PBEsol run on monoclinic Zn4SSeTe2 [Cm, #8], -3% [010] uniaxial strain finished: energy relative to the unstrained cell = 5.277 meV/atom, uniaxial stress, positive in tension = -2.355 GPa
rev-vdW-DF2 run on gamma-GaSe [R3m, #160], +2.4% [1-100] uniaxial strain finished: energy relative to the unstrained cell = 3.560 meV/atom, uniaxial stress, positive in tension = 1.899 GPa
CHGNet 0.3.0 (machine-learned potential) run on A15 SnV3, biaxially strained by +1% in the (001) plane, cell otherwise fixed finished: energy relative to the unstrained cell = 3.601 meV/atom, mean in-plane stress, positive in tension = 3.941 GPa
MEAM (force field) run on orthorhombic Pt2Mo [Immm, #71], biaxially strained by -0.8% in the (100) plane finished: energy relative to the unstrained cell = 2.737 meV/atom, mean in-plane stress, positive in tension = -3.833 GPa